DFT results

## K4P3H7 in R3
DFT-r2SCAN results
remark: without LO-TO splitting
maximum zone-center phonon frequency (no LO-TO splitting): 2358 cm⁻¹

## Ba2GaSbS5 in Pnma
r²SCAN+rVV10 with independent particles and HSE06's gap results
IPA optical dielectric constant: 5.82
V-number: 10.9
polarization-dependent absorption edge shift: 0.04 eV
photovoltaic efficiency limit for an absorber thickness of 500 nm: 3.0 %
absorption coefficient at 589 nm: 0.00 per μm